Computed values

Sr-Zr co-doped h-BN-like AlN (8.33% Sr, 8.33% Zr of cation sites), constrained to be planar, relaxed lattice parameters and positions (zero stress), one Al40Sr4Zr4N48 SQS, no configurational averaging by r2SCAN+rVV10 => mean Bader charge on Al atoms 2.50 e, mean Bader charge on Sr atoms 1.38 e, mean Bader charge on Zr atoms 2.33 e, mean Bader charge on N atoms -2.40 e
Si/C co-doped Al0.67Sc0.33N (8.33% Si on metal sites, 8.33% C on anion sites) constrained to the flat-layered hexagonal geometry, relaxed lattice parameters and positions (zero stress), one Al28Sc16Si4C4N44 SQS, no configurational averaging by r2SCAN+rVV10 => mean Bader charge on Al atoms 2.50 e, mean Bader charge on Sc atoms 1.86 e, mean Bader charge on Si atoms 2.99 e, mean Bader charge on N atoms -2.30 e, mean Bader charge on C atoms -2.72 e
Ca+Hf co-substituted Al0.67Sc0.33N in the zinc blende structure (cation site fractions: Ca 8.33%, Hf 8.33%), relaxed lattice parameters and positions (zero stress), one Al24Sc16Hf4Ca4N48 SQS, no configurational averaging by r2SCAN+rVV10 => mean Bader charge on Al atoms 2.48 e, mean Bader charge on Sc atoms 1.86 e, mean Bader charge on Ca atoms 1.43 e, mean Bader charge on Hf atoms 2.27 e, mean Bader charge on N atoms -2.17 e
Li+Si co-substituted AlN in the zinc blende structure (cation site fractions: Li 8.33%, Si 16.7%), relaxed lattice parameters and positions (zero stress), one Al36Si8Li4N48 SQS, no configurational averaging by r2SCAN+rVV10 => mean Bader charge on Al atoms 2.49 e, mean Bader charge on Li atoms 0.87 e, mean Bader charge on Si atoms 3.14 e, mean Bader charge on N atoms -2.46 e